Formula & Space group & Case & Theory & Remark & Result \\
\hline
gas-phase reaction Ru(EtCp)(dmpd) + Si(NH2)4 → Ru(NHSi(NH2)3)(EtCp) + Hdmpd & - & second reactant: a molecular model of an amino group; surface modeled: silicon nitride; Hdmpd: 2,4-dimethyl-1,3-pentadiene, dmpd: 2,4-dimethylpentadienyl & transition-state theory with Eckart tunneling on PW6B95-D3(BJ)//ωB97X-D3(BJ) & not checked against measurements & log10 k at 100 °C (high-pressure limit, k in cm³ molecule⁻¹ s⁻¹) -30.2; log10 k at 200 °C (high-pressure limit, k in cm³ molecule⁻¹ s⁻¹) -27.2; log10 k at 300 °C (high-pressure limit, k in cm³ molecule⁻¹ s⁻¹) -25.2; log10 k at 400 °C (high-pressure limit, k in cm³ molecule⁻¹ s⁻¹) -23.8 \\
polar orthorhombic (Pca21) ZrO2 with Ge on 6.25% of the cation sites, with the dopants filling adjacent cation planes in turn, normal to the polar phase's c axis & - & stress-free, Zr30Ge2O64 cell, lowest unconstrained path found for polarization reversal in 32 formula units & r2SCAN meta-GGA & not checked against measurements & polarization reversal barrier 1.6 meV per formula unit \\
single interstitial Co atom in a-SiO$_{2}$ & - & mean over cells' lowest sites & PBEsol on r2SCAN geometries & not checked against measurements; a learned potential made the glass; this method may prefer other sites & (+1/0) CTL above the VBM 3.22 eV; (0/-1) CTL above the VBM 4.42 eV \\
Ir(111)-(2×2) with 0.25 ML of O in fcc sites & - & C atom (bonded to H, 2 C and Ru, and to Ir of the surface) of intact adsorbed RuCp2, coverage 0.98 per nm² & PBEsol ΔSCF on r2SCAN+rVV10 geometries & not checked against measurements; partly dissociated, with a bond stretched by over 18% & C 1s XPS chemical shift vs. C bonded to H, 2 C and Ru in RuCp2 vapor with the work function of the adsorbate-free surface added 0.64 eV \\
CF$_{2}$ adsorbed on TiN(111) terminated by a NH monolayer that continues the N sublattice & - & coverage 1.08 per nm², reacted: CHF2 (with H from the surface, on N) & vdW-DF2 & not checked against measurements; an idealized termination; other products may be lower & E$_{ads}$ for reactive adsorption from the gas phase (negative if exothermic) -2.85 eV \\
AlN(10-10), with one OH on each top Al and one H on each top N & - & band of the torsion of OH bonded to Al (6 modes per cell), 0.9 nm² cell & DFT (PBEsol) & not checked against measurements; less sure, as it couples to atoms that were held; rough, from few k-points & per-cell infrared absorption intensity summed over x and y in the surface plane 150 km/mol \\
pair of neutral F and Ne atoms in vacuum & - & lowest electronic state found, classical scattering by the repulsive part of the potential, by centre-of-mass energy & scalar-relativistic ωB97M-V & not checked against measurements & momentum-transfer cross section at 100 eV 1.62 Å²; momentum-transfer cross section at 300 eV 0.862 Å²; momentum-transfer cross section at 1000 eV 0.383 Å²; momentum-transfer cross section at 3000 eV 0.143 Å² \\
gaseous TaCl4(NHtBu) & - & name: (tert-butylamido)tetrachlorotantalum & ωB97M-V//ωB97X-D3(BJ) & not checked against measurements & vertical IE 9.91 eV; vertical electron affinity 1.92 eV; electron affinity (adiabatic) 2.30 eV; vertical photodetachment energy of the anion 2.63 eV \\
α-cristobalite SiO2(101) with 4.9 single silanols per nm² & - & band of the O-H stretch of weakly hydrogen-bonded OH bonded to Si (2 modes per cell) at the reacting site after the step O-H* + Si(nPr)Cl3 → O-SiCl3* + C3H8, 1.6 nm² cell & r2SCAN+rVV10 & the product may have lower forms & average bond length for the stretching mode 0.964 angstrom; Cartesian interatomic force constant along the bond 48.6 eV/Å²; hydrogen-bond length from H to Cl or O 2.46 Å \\
gaseous ReO(NH2)⁻ & - & doublet, anion of: amidooxorhenium & PBE0-D3(BJ)//ωB97X-D3(BJ) & a ground state's spin is unsure & quartet–doublet electronic energy gap (E$_{Q}$ − E$_{D}$) 0.17 eV \\
Si$_{2}$N$_{2}$O & Cmc2$_{1}$, orthorhombic & silicon-site phosphorus, charge 0, spin 1/2, about C1 symmetry, nucleus: O with 2 Si at 1.61 Å, 3.82 Å from the atom with the most spin & r2SCAN on HSE06 geometries & this charge is never the stable one; in a test radical the isotropic part was over 25% off the all-electron value & ¹⁷O isotropic hyperfine coupling constant -8.62 MHz; oxygen-17 anisotropic hyperfine constant b, defined by A∥ = a + 2b -0.73 MHz \\
amorphous indium gallium zinc oxide with an atomic ratio of In:Ga:Zn = 1:1:2 & - & O atom (bonded to 1 In and 3 Zn at 1.95 to 2.16 Å), defect-free, quenched sample 6 & r2SCAN meta-GGA & such values missed their lab check; a learned potential made the glass & ¹⁷O QCC (C_Q) -2.40 MHz; EFG asymmetry parameter η 0.48 \\
reaction Cu(cyclo[CCH2CH2CHCHCH2CH2CH])(hfac)* → Cu(hfac)* + cyclo[CCH2CH2CHCHCH2CH2CH]* on Al-terminated θ-CuAl2(001) & - & hfac: hexafluoroacetylacetonate & harmonic transition-state theory on optB88-vdW//rev-vdW-DF2 & the same calculation in rev-vdW-DF2 missed its lab check on barriers; the saddle has no imaginary mode on a rigid slab & lg(k$_{rev}$/s⁻¹) at 300 °C, site-normalised, unit coverages -0.6 \\
the aqueous equilibrium [Au(H2O)2]⁺ + CH2N5⁻ ⇌ [Au(CH2N5)(H2O)] + H2O & - & ligand, in any protonation state: 5-aminotetrazolate & LC-ωPBE-D3(BJ)/SMD//B3LYP-D4 with no outer waters & the same calculation in ωB97M-V/SMD missed its lab check; the method's mean absolute error on like measurements is 8.8 log units & log10 of the stability constant at 25 °C 17.3 \\
TaSi2 & P6222 & free-standing 0.48 nm diameter [2-1-10] nanowire, 6 atoms per repeat, as Ta2Si4 & r2SCAN meta-GGA & - & bond deficit of the ideal cut normalised to the bulk bond count (r$_{cut}$ = 3.13 Å) 53 %; proportion of under-coordinated atoms in the unrelaxed, as-cut geometry 100 % \\
gaseous ZrCpH2⁺ & - & singlet, cation of: (cyclopentadienyl)dihydridozirconium & ωB97X-D3(BJ) & - & zero-point vibrational energy 2.677 eV \\